[ωB97M-V//r²SCAN+rVV10] As(OEt)3 adsorbed on α-cristobalite SiO2(101) with 4.9 single silanols per nm², molecular adsorption, coverage 0.61 nm⁻² (remark: the same calculation in r2SCAN+rVV10 missed its lab check): adsorbate binding energy E_b (more negative = stronger binding) = -1.18 eV
[RPBE-D3//r²SCAN+rVV10] OH adsorbed on aminated monoclinic HfO2(001), with 3.8 bridging NH2 and 3.8 bridging OH per nm², molecular adsorption, coverage 0.95 nm⁻² (remark: not checked against measurements; the surface is metastable, as it has a lower form): adsorbate binding energy E_b (more negative = stronger binding) = -1.48 eV
[RPBE-D3//r²SCAN+rVV10] WOCl4 adsorbed on fluorinated α-Al2O3(0001), with 15.3 bridging F per nm², coverage 0.73 per nm², intact (remark: not checked against measurements): adsorbate binding energy E_b (more negative = stronger binding) = -0.51 eV
[rev-vdW-DF2//r²SCAN+rVV10] acetylacetone (enol) adsorbed on Si(100)-(2×1), with one F on each dimer atom, molecular adsorption, coverage 0.85 nm⁻² (remark: not checked against measurements): adsorbate binding energy E_b (more negative = stronger binding) = -0.63 eV
[ωB97M-V//r²SCAN+rVV10] SiH2(NHtBu)2 adsorbed on bare AlN(10-10), molecular adsorption, coverage 0.59 nm⁻² (remark: not checked against measurements; partly dissociated, with a bond stretched by over 18%): adsorbate binding energy E_b (more negative = stronger binding) = -4.70 eV
[optB88-vdW//rev-vdW-DF2] MoBr4 on B-precovered Mo(110) (23.2 B/nm²), 1.12 nm² surface supercell (remark: the same calculation in rev-vdW-DF2 missed its lab check on clean surfaces): adsorption energy ΔE_ads (exothermic negative) = -0.81 eV